{"formula": "Ba3P3O10Cl", "sg": "Pca21", "case": "on the r2SCAN structure", "xc": "G0W0 and the Bethe-Salpeter equation, for the lowest exciton, which may be dark or indirect", "calculated opt. band gap [eV]": 7.62}